Calculated properties

[r2SCAN+U] NiCoO3 (Fddd): maximum magnetic moment on an individual atom = 1.63 μ_B, magnetisation μ_0M = 0.00 T, energy of the lowest non-ferromagnetic order relative to the ferromagnetic state = -25 meV per magnetic atom
[HSE06] LiScO2 (lithium scandate) (I41/amd): computed band gap E_g = 5.82 eV
[r²SCAN] LiZnP (P63/mmc): shear modulus of elasticity = 28 GPa, Young's modulus = 71 GPa
[r2SCANh] LiAgMgSiS4 (Pc): cell volume per atom = 20.9 Å³/atom
[r²SCAN] YFeOs (P4122): ρ = 10.68 g/cc, energy relative to the most stable decomposition products = -39 meV/atom, cohesive energy = 5.88 eV atom⁻¹, D(E_F) = 0.54 per eV per atom
[r2SCAN+U] CuMgNiO4 (P-1): K_0 = 131 GPa
[r2SCAN+U+rVV10] Mg2O(SO4) (Pnma): cell volume per atom = 11.1 Å³/atom
[r²SCAN] Ba2Bi2OSe4 (C2/m): computed lowest direct bandgap = 1.39 eV
[r2SCAN+U+rVV10] MnFe3In4O12 (Pmma): E_form = -1.86 eV atom⁻¹
[r²SCAN] NiPd2Cu (P4/mmm): E_form = -0.04 eV atom⁻¹
[r²SCAN] InI (indium(I) iodide) (Cmcm): net magnetic moment μ = 0.00 μB per atom
[r²SCAN] Ta2Zn4N (P3): cell volume per atom = 13.9 Å³/atom
[r2SCAN+rVV10] LiScTe2 (P-3m1), (01-13) face: γ_surf = 0.52 J m-2
[r2SCAN+rVV10] CoMnSe3 (P1): E_form = -0.52 eV atom⁻¹
[r²SCAN] Ba3Sb2P4 (P21): ρ = 4.66 g/cc, energy relative to the most stable decomposition products = 46 meV/atom, cohesive energy = 3.68 eV atom⁻¹
[r2SCAN+U, by a search for non-collinear orders] Cu5FeSc6O13 (P-6m2): net magnetic moment (non-collinear calculation) = 0.00 μB per formula unit